Computed values

1. CaGa₂Sb₂ (P6₃/mmc): r2SCAN+rVV10 Ca 3d contribution to N(E_F) in states per eV per Ca atom 0.017, Ga 4s contribution to N(E_F) in states per eV per Ga atom 0.024, Ga 4p contribution to N(E_F) in states per eV per Ga atom 0.005, Sb 5s contribution to N(E_F) in states per eV per Sb atom 0.003, Sb 5p contribution to N(E_F) in states per eV per Sb atom 0.028
2. Ca2NiPd3Sb4 (P-4m2), 121Sb Mössbauer spectrum: r2SCAN ⟨δ⟩ relative to InSb 0.40 mm/s
3. VMoRh₃ (C2/c): r2SCAN avg. Bader vol. (V) 9.6 Å3, avg. Bader vol. (Mo) 13.5 Å3, avg. Bader vol. (Rh) 15.6 Å3
4. Cu₂CoFe₃(PO₄)₆ (R3): r2SCAN+U shifted to the HSE06 gap static index of refraction (electronic only) 2.72, ε_∞ 7.38, refractive index at a wavelength of 589 nm 1.37, long-wavelength birefringence 0.208, birefringence at 589 nm 0.159, E_onset (direct absorption, α = 1/μm) 1.10 eV